Computed values

bare (111) face of copper, reaction [CH3O3S]* + Hf(NMe2)4 → NMe2* + [CH3O3S]Hf(NMe2)3* (Hf(NMe2)4 = tetrakis(dimethylamido)hafnium) at a full inhibitor layer of methanesulfonic acid (bound by MeSO3H → CH3SO3* + ½ H2; 5.4 per nm²), 1.48 nm² periodic slab model; optB88-vdW//r2SCAN+rVV10 (remark: not checked against measurements; a surface atom is drawn up, over an unknown barrier; includes a rearrangement of the surface; the reference layer relaxed to a lower form); ΔE_rxn (separated reactants → adsorbed products) -1.23 eV